r2SCAN+rVV10 predicts that In2ZnSe4 in No. 160 has a ρ of 5.56 g/cc, a formation energy ΔEcp relative to the most competing phases of 66 meV per atom and an atomization energy per atom of 3.21 eV/atom. Experimentally, In2ZnSe4 (defect chalcopyrite, I-4) has a density of 5.44 g/cm³.

r2SCAN predicts that NbLi3S4 in No. 215 has a ρ of 2.31 g/cc, a formation energy ΔEcp relative to the most competing phases of 26 meV per atom and an atomization energy per atom of 4.20 eV/atom. In experiments on NbLi3S4 (rock salt), the density is 2.92 g/cm³ (powder, mechanochemically prepared, may contain amorphous phase, gas pycnometry).

r2SCAN predicts that Sn2Rb2O3 in No. 166 has a ρ of 4.65 g/cc, a formation energy ΔEcp relative to the most competing phases of -62 meV per atom and an atomization energy per atom of 3.93 eV/atom.

r2SCAN predicts that Ca2SnGeTe4 in Cm has a ρ of 5.06 g/cc, a formation energy ΔEcp relative to the most competing phases of 27 meV per atom and an atomization energy per atom of 3.57 eV/atom.

r2SCAN gives Bi4Ti3O12 in Aea2 a ρ of 7.93 g/cc, a formation energy ΔEcp relative to the most competing phases of -16 meV per atom and an atomization energy per atom of 5.30 eV/atom. In the lab, it shows a density of 7.85 g/cm³ (orthorhombic).

r2SCAN+rVV10 predicts that CdTiB2O6 in No. 148 has a ρ of 4.62 g/cc, a formation energy ΔEcp relative to the most competing phases of -3 meV per atom and an atomization energy per atom of 6.23 eV/atom.

r2SCAN+rVV10 predicts that Cs2NaBAs2 in C2/m has a ρ of 3.73 g/cc and an atomization energy per atom of 2.98 eV/atom.

r2SCAN gives Ni2Ce in No. 227 a ρ of 9.46 g/cc, a formation energy ΔEcp relative to the most competing phases of 35 meV per atom, an atomization energy per atom of 4.74 eV/atom and a total density of states (TDOS) at EF of 1.44 per eV per atom.

PBEsol gives BiYBa2O6 in No. 148 a ρ of 7.11 g/cc.

PBE gives L21 Mn2CrAl in Fm-3m a ρ of 6.68 g/cc, a formation energy ΔEcp relative to the most competing phases of 30 meV per atom, an atomization energy per atom of 3.98 eV/atom and a total density of states (TDOS) at EF of 0.67 per eV per atom.

r2SCAN+rVV10 predicts that LiSrF3 in Pm-3m has a ρ of 4.60 g/cc, a formation energy ΔEcp relative to the most competing phases of 28 meV per atom and an atomization energy per atom of 5.07 eV/atom.

r2SCAN+rVV10 predicts that MgF2 in No. 12 has a ρ of 2.72 g/cc, a formation energy ΔEcp relative to the most competing phases of 47 meV per atom, an atomization energy per atom of 5.02 eV/atom and a total density of states (TDOS) at EF of 0.00 per eV per atom. As measured, MgF2 (P42/mnm) has a cohesive energy of 352 kcal/mol. As measured, MgF2 (sellaite, P42/mnm) has a density of 3.148 g/cm³.